[r2SCAN meta-GGA] O vacancy with added NH near the interface of amorphous Al2O3 on ZnO(11-20), 0.5 Å into the amorphous Al2O3 from interface 1 (remark: one site in one model; shallow levels aren't counted; its depth differs with its charge): stable charge with the Fermi level at the VBM of ZnO = 2 e, stable charge with the Fermi level at the CBM of ZnO = 0.00 e